Computed values

Formula	Symmetry	Case	Method	Result	expt.
lautite (CuAsS)	-	(010) face, 3.8 Å film	r²SCAN	average DOS within approximately ±0.2 eV of the Fermi level 0.167 states/eV per atom	-
ilmenite-type lithium niobate	R3̄	(112̄0) face, 10.4 Å film	PBE	electron affinity 3.28 eV	LiNbO3 (R3c): electron affinity = 1.5 eV